Simulation summary

trigonal SnGe2SeTe2 (space group P3m1, trigonal) by PW91 -> computed VBM–CBM gap 0.58 eV
anatase-type ZrO2 (space group I41/amd), (110) surface, 4.2 Å film by PBEsol -> ionization energy 5.30 eV
C15 MgZn2, Hf_Mg center, 1 in every 8 substituted by SCAN (remark: doubtful: it includes the strain energy of another functional's geometry) -> energy of substitution -0.14 eV
PbCdSeTe (space group R3m) by rev-vdW-DF2 -> computed VBM–CBM gap 0.17 eV
MnFeB2 (space group Pmn21) by MACE-MPA-0 (machine-learned potential) -> frequency of the lowest Γ-point optical mode (negative values denote imaginary frequencies) 188.9 1/cm
ilmenite-type NiTiO3 by PBEsol (remark: not the ground state) -> computed VBM–CBM gap 0.80 eV
MnP, (100) film, approximately 10 Å thick, with B on the outermost P sites by r2SCAN -> DOS within ~0.2 eV of E_F 0.541 states/eV per atom, spin polarisation in the vicinity of the Fermi level -8.79 %, largest single-site spin moment (m_max) 2.366 Bohr magnetons
monoclinic Ga2Al2GeO8 (space group C2/m, monoclinic), (0 0 1) surface plane, 22.9 Å slab by r2SCAN -> ionization energy 6.99 eV
orthorhombic ordered Ta0.25Nb0.75O2 (space group Pmmm, orthorhombic) by r2SCAN -> a 2.898 Å, lattice constant b 6.981 Å, cell length c 6.992 Å, volumetric mass density 6.899 g/cm3, mean nearest-neighbour (NN) spacing 2.008 Å, mean interatomic distance between niobium and its 6 nearest neighbouring atoms 2.059 Å
hexagonal YSc3B8 (space group P6/mmm, hexagonal), v_Sc (q = 0) center, 24-atom supercell, elemental reference states by rSCAN (remark: doubtful: it includes the strain energy of another functional's geometry) -> defect formation enthalpy ΔH_f 5.29 eV
TaW (space group Cmme), (010) surface, 9.2 Å film by PBEsol -> DOS within ~0.2 eV of E_F 0.774 states/eV per atom
monoclinic Ni3In2Bi2 (space group C2/m, monoclinic), (0 0 1) surface plane, 10.5 Å slab by r2SCAN -> work function 3.90 eV